DFT results

CdMn₅Se in P4/mmm; PBEsol; mean atomic volume: 14.2 Å3/atom
Si₃Sn₂ in Cm, +2% (001) biaxial strain; GFN1-xTB (tight binding); minimum optical phonon frequency ω_min at the Γ point (imaginary modes negative): 21.92 cm⁻¹
2H-CaGe₂; MACE-MPA-0 (machine-learned potential); E_f: -0.48 eV/atom
AlInSb₂ in P3m1, [11-20]–[0001] shear strain: +1.8%; HSE06@PBE; computed bandgap: 1.07 eV